At the r2SCAN meta-GGA level, Ta4C2SbAs (space group P-6m2) shows a reflectance at a wavelength of 450 nm of 47 %, a reflectance at a wavelength of 550 nm of 55 %, a reflectance at a wavelength of 633 nm of 60 % and a reflectance at a wavelength of 650 nm of 60 %. At the r2SCAN+rVV10 level, AgSc₅Te₈ (space group F-43m) shows a bulk modulus of 52 GPa. At the r2SCAN + spin-orbit coupling level, K2ZrS3 (space group Cmcm) shows a r²SCAN bandgap including SOC of 1.93 eV. At the r2SCAN+U level, LiFeF6 (space group P42nm) shows a mn* parallel to the (001) plane of 3.8 m_e. At the r2SCAN meta-GGA level, Ag₃AlY₄ (space group P4/mmm) shows an orbital-resolved DOS at EF for Y 4d (eV⁻¹ per Y atom) of 0.87, an orbital-resolved DOS at EF for Ag 4d (eV⁻¹ per Ag atom) of 0.072 and an orbital-resolved DOS at EF for Al 3p (eV⁻¹ per Al atom) of 0.38. At the r2SCAN+U level, CoFeLi₃O₅ (space group C2/m) shows a formation energy relative to the convex hull of 21 meV atom⁻¹ and a theoretical density of 4.33 g/cm^3. According to r2SCAN meta-GGA, CaYAgS3 (space group Cmcm) has a hole effective mass along c of 0.54 m_e, a hole eff. mass (a direction) of 1.4 m_e and a hole mass along the b-axis of 2.3 m_e. According to r2SCAN meta-GGA, Nb₂O₁₃Se₄ (space group Pc) has a shear modulus μ of 23.6 GPa, an E of 58.2 GPa, a Poisson's ratio ν of 0.23, a theoretical density of 4.26 g/cm^3, a bulk modulus −V(∂P/∂V) of 34.8 GPa and a universal anisotropy factor AU of 2.2. According to r2SCAN+rVV10, As₃Ba₃Pd₂ (space group Cmcm) has an elastic stiffness C11 of 96.9 GPa, an elastic stiffness C12 of 37.2 GPa, an elastic stiffness C13 of 37.0 GPa, an elastic stiffness C22 of 91.7 GPa, an elastic stiffness C23 of 31.7 GPa and an elastic stiffness C33 of 95.9 GPa. According to r2SCAN+U shifted to the HSE06 gap, manganese sulphate (MnSO₄) (space group F-43m) has a long-wavelength index of refraction of 1.41, an optical permittivity ε_opt of 2.00, a RI at 589 nm of 1.42, an Abbe value of 56, a direct absorption edge (α = 1 μm⁻¹) of 6.35 eV and a calculated onset–gap separation (E_onset − E_gap) of 0.38 eV. According to r2SCAN+rVV10, AuSe₂Te₃Y₆ (space group C2/m) has a bulk modulus of 66 GPa. According to r2SCAN meta-GGA, BHfInTi₂ (space group P4/mmm) has an absolute value of eQV_zz/h at the titanium nucleus of 76.0 MHz, a highest-frequency Ti NQR line of 16.3 MHz, an electric field gradient Vzz at In of 3.18 ×10²¹ V/m², an electric field gradient asymmetry η at the indium nucleus of 0.14, an absolute value of eQV_zz/h at the indium nucleus of 59.3 MHz and a highest-frequency In NQR line of 9.87 MHz.